monoclinic Au3InGa2 (P21/m) was studied in r²SCAN, where its average net Bader charge per Au atom equals -0.67 e, its average net Bader charge per In atom equals 0.77 e and its average net Bader charge per Ga atom equals 0.62 e.
Within r2SCAN+U, triclinic ZnNi2O4 (P1) is found to have an energy above the convex hull of 23 meV atom⁻¹ and a theoretical density of 5.93 g/cm³.
Within r2SCAN+rVV10, Rb2KScBr6 (P21/c) is found to have an electric field gradient (EFG) Vzz at rubidium nuclei of -1.74 ×10²¹ V/m², an electric field gradient asymmetry η at the rubidium nucleus of 0.20, a magnitude of e²qQ/h at the Rb site of 5.63 MHz, a max. NQR freq. (Rb) of 2.83 MHz, an electric field gradient (EFG) Vzz at potassium nuclei of 0.47 ×10²¹ V/m² and an electric field gradient asymmetry η at the potassium nucleus of 0.39.
Ca2Ni4PdAs3 (P-4m2) was studied in r²SCAN, where its electric field gradient (EFG) Vzz at calcium nuclei equals -0.53 ×10²¹ V/m², its electric field gradient asymmetry η at the calcium nucleus equals 0.28, its magnitude of e²qQ/h at the Ca site equals 0.523 MHz and its max. NQR freq. (Ca) equals 0.111 MHz.
Within HSE06, Rh2PdSn (Fm-3m) is found to have a calculated E_gap of 0.0 eV.
Within r²SCAN, CaCoIrSi2 (I-4m2) is found to have a density of states at the Fermi level with spin-orbit coupling of 0.30 per eV per atom and a cohesive energy with SOC of 5.26 eV per atom.
Within r2SCAN+U, tetragonal ZnNi2F6 (P42/mnm) is found to have a TN of 26 K, a magnetic transition temperature from mean-field theory (MFT) of 42 K, a Curie-Weiss temperature θCW of -46 K, an energy span of the magnon dispersion of 11 meV, a fastest spin-wave speed of 3.6 km s⁻¹ and a min. magnon speed of 2.2 km s⁻¹.
monoclinic Ag2AuZn2 (C2/m) was studied in r²SCAN (remark: elastically unstable), where its theoretical density equals 11.3 g/cm³.
trigonal CrTiAsO6 (P-31c) was studied in r2SCAN+U, where its magnitude of e²qQ/h at the Ti site equals 19.7 MHz, its max. NQR freq. (Ti) equals 4.22 MHz, its electric field gradient (EFG) Vzz at arsenic nuclei equals 0.45 ×10²¹ V/m², its electric field gradient asymmetry η at the arsenic nucleus equals 0.01, its magnitude of e²qQ/h at the As site equals 3.38 MHz and its max. NQR freq. (As) equals 1.69 MHz.
triclinic C8H8AgF3N4O3S (P-1) was studied in HSE06, where its calculated min. direct gap equals 3.75 eV and its calculated band gap including spin-orbit coupling equals 3.66 eV.
Within r²SCAN, cubic CuCo4FeSe8 (F-43m) is found to have an E_f of -0.4 eV per atom.
Within r2SCAN+U, orthorhombic Sr2YNi2GaO7 (Ima2) is found to have a calculated min. direct gap of 2.11 eV.
tetragonal Rb2PaI2Br4 (I4/mmm) was studied in r2SCAN+rVV10, where its magnitude of the spin contribution to the protactinium magnetic moment in the presence of SOC equals 0.89 μB.
As2Se2S (P-1) was studied in r2SCAN+rVV10, where its electric field gradient (EFG) Vzz at sulfur nuclei equals -22.1 ×10²¹ V/m², its electric field gradient asymmetry η at the sulfur nucleus equals 0.41, its magnitude of e²qQ/h at the S site equals 37.0 MHz and its max. NQR freq. (S) equals 19.0 MHz.
rhombohedral K2NaScI6 (R3) was studied in r2SCAN+rVV10, where its energy above the convex hull equals 28 meV atom⁻¹, its E_coh per atom equals 3.11 eV per atom, its theoretical density equals 3.79 g/cm³ and its formation energy E_f calculated with spin–orbit coupling (SOC) equals -1.503 eV per atom.
Within r²SCAN, tetragonal Ti8Si (I4/mmm) is found to have an elastic stiffness C11 of 196 GPa, an elastic stiffness C12 of 71.6 GPa, an elastic stiffness C13 of 98.8 GPa, an elastic stiffness C33 of 163 GPa, an elastic stiffness C44 of 70.0 GPa and an elastic stiffness C66 of 31.5 GPa.
rhombohedral SrLa2Rh9 (R-3m) was studied in r²SCAN, where its L* equals 83, its a* (CIELAB colour) equals 1, its colour coordinate b* equals 5 and its colour coordinate C* (CIELAB) equals 5.
Within r²SCAN, tetragonal CaIn5Ga (P4/mmm) is found to have a ħω_p (intraband, unscreened) of 6.49 eV, a minimum unscreened plasma energy over polarizations of 6.26 eV, an energy of the lowest plasmon mode of 11.44 eV, a −ε′/ε″ (633 nm) of 0.89, a total solar absorptance of an opaque surface of 22 % and a T_vis of a 10 nm film of 18 %.
Within r2SCAN+rVV10, rhombohedral HgGeI2 (R3m) is found to have a volume of 36 A^3/atom.
monoclinic Ti6CN (C2/m) was studied in r²SCAN, where its absorption cross section per unit volume of a small sphere in water from 400 to 700 nm equals 15 μm²/μm³ and its absorption cross section per unit volume of a small sphere in water from 700 to 1350 nm equals 5.2 μm²/μm³.
Within r2SCAN+U+rVV10, AgMnSbCl6 (P-31c) is found to have an average volume of silver atoms by Bader partitioning of 19.6 Å3, an average volume of manganese atoms by Bader partitioning of 11.2 Å3, an average volume of antimony atoms by Bader partitioning of 18.6 Å3 and an average volume of chlorine atoms by Bader partitioning of 28.9 Å3.
orthorhombic Rh2Si (Pnma) was studied in r²SCAN, where its elastic stiffness C11 equals 247 GPa, its elastic stiffness C12 equals 192 GPa, its elastic stiffness C13 equals 226 GPa, its elastic stiffness C22 equals 375 GPa, its elastic stiffness C23 equals 211 GPa and its elastic stiffness C33 equals 370 GPa.
monoclinic BaSr2Au2 (P21/m) was studied in r²SCAN, where its ε2^inter(3 eV) equals 4.1 and its ε2^inter(5 eV) equals 4.4.
CsPt2Te3 (R-3m) was studied in r2SCAN+rVV10, where its calculated E_gap equals 0.8 eV.